Pt3RhAl4 (Im-3m) by MACE-MPA-0 (machine-learned potential) (remark: doubtful: the cell and its end members may not have kept one structure) => enthalpy of mixing ΔH_mix from the Pm-3m end members RhAl and PtAl 5.835 meV atom⁻¹